alpha-cristobalite SiO2 (101) surface carrying 4.9 × 10¹⁴ single silanols/cm², band of the Hf-O stretch of OH bonded to Hf (mixed with the bend of OH bonded to Hf; the 2nd highest in wavenumber of 3 such; one mode per cell) at the reacting site before the step Hf-O-H* + ZnEt2 → Hf-O-ZnEt* + C2H6 (earlier: HfCl4 binds at O-H and loses Cl as HCl, then H2O replaces the grafted group's Cl with OH, releasing HCl (three times)), lateral cell size 1.6 nm² / r2SCAN+rVV10 (remark: such values missed their lab check in r2SCAN+rVV10; less sure, as it couples to atoms that were held) / harmonic wavenumber 616 cm-1